crystal	symmetry	functional	remark	result	lab value
CuFeO$_2$F	P4/nmm	r2SCAN+U	-	volume 12 Å³ per atom	-
NiFe$_2$O$_4$	Imma	r2SCAN+U	-	mass density 5.29 g/cc	NiFe2O4 (spinel, Fd-3m): density = 5.368 g/cm³ (X-ray density, synthetic)
La$_5$YGe$_4$	Cc	r2SCAN	the magnetic order is undecided	max. atomic moment 0.09 Bohr magnetons; magnetic polarization J 0.01 T; magnitude of the spin polarization at the Fermi level 10 %	-
Zn$_3$InN$_3$	P6$_3$/mmc	r2SCAN	-	E$_{form}$ 0.0 eV per atom	-